Q: What does PBEsol give for Ag₂CuAl₉ (P4/mmm) (+0.8% isotropic strain within the (001) plane)?
A: The D(E) averaged from about 0.4 eV below to about 0.4 eV above EF is 0.362 states/eV per atom, the strain energy per atom is 1.312 meV per atom and the average in-plane stress (tensile positive) is 1.245 GPa.

Q: What does r2SCAN+D3(BJ) give for Nb₂Mo₂S₅Se₃ (P3m1) (+2.4% biaxial strain in (0001), no Poisson relaxation) (remark: doubtful)?
A: The D(E) averaged from about 0.4 eV below to about 0.4 eV above EF is 0.373 states/eV per atom.